With r²SCAN, we obtain for the (010) face of BBr$_{3}$Cl$_{2}$Sc$_{4}$ [C2/m, monoclinic] (7.2 Å thick layer) a γ$_{surf}$ of 0.9 J m⁻².